PBEsol on HSE06 geometries gives a Fe interstitial (Fe_{i}) in zinc-blende SiGe (an ordered alloy, charge +1, spin 3/2, about C3v symmetry, nucleus: Si with 4 Ge at 2.38 to 2.44 Å and 1 Fe at 2.50 Å, 2.5 Å from the atom with the most spin) (remark: the isotropic part lacks core polarization) an isotropic ²⁹Si hyperfine coupling a of 1.91 MHz and an axial ²⁹Si hyperfine coupling b (A∥ = a + 2b) of 0.97 MHz.